DFT results

HSE06+SOC run on In0.375Ga0.625As/In0.1875Ga0.8125As on In0.125Al0.875As(001) finished: electron barrier from the first layer into the second = 0.130 eV, hole barrier from the first layer into the second = 0.0735 eV, computed first layer's gap = 0.788 eV, computed second layer's gap = 0.992 eV
HSE06+SOC run on InGaAs (In fraction 0.4375)/InP heterojunction grown on In₀.₃₇₅Al₀.₆₂₅As(001) finished: electron barrier from the first layer into the second = 0.272 eV, hole barrier from the first layer into the second = 0.416 eV, computed first layer's gap = 0.719 eV, computed second layer's gap = 1.41 eV